With GGA-PBE, we obtain for zinc blende tantalum carbide (remark: doubtful: it includes the strain energy of another functional's geometry) an energy relative to the rock-salt phase of 524.0 meV per atom.
Calculations on germanium antimonide [F-43m] with PW91 (remark: doubtful: it includes the strain energy of another functional's geometry) yield an energy relative to the rock-salt phase of 114.7 meV per atom.
Calculations on zinc blende vanadium nitride [F-43m] with PET-OMAD-S (machine-learned potential) yield an energy relative to the rock-salt phase of 199.3 meV per atom.
With SCAN, we obtain for niobium monocarbide [P-6m2] (remark: doubtful: it includes the strain energy of another functional's geometry) an energy relative to the rock-salt phase of 450.6 meV per atom.
Calculations on zinc-blende ZrC [F-43m] with revPBE (remark: doubtful: it includes the strain energy of another functional's geometry) yield an energy relative to the rock-salt phase of 592.7 meV per atom.
With SevenNet-0 (machine-learned potential), we obtain for magnesium oxide [F-43m] an energy relative to the rock-salt phase of 95.74 meV per atom.
Calculations on AgCl [Pm-3m] with DFT-LDA yield an energy relative to the rock-salt phase of 124.3 meV per atom.
With SCAN, we obtain for alpha-germanium selenide [Pnma] (remark: doubtful: it includes the strain energy of another functional's geometry) an energy relative to the rock-salt phase of -3.68 meV per atom.